[RPBE on rescaled rev-vdW-DF2 geometries] outward diffusion of O at the Ru(0001) surface, the most weakly bound atom of an adsorbed layer of 10.5 O atoms/nm² (6 per cell), with the others left on the surface, from its most stable site up to 2.15 Å deep to that on the surface (remark: not checked against measurements): overall energy barrier without zero-point correction = 1.29 eV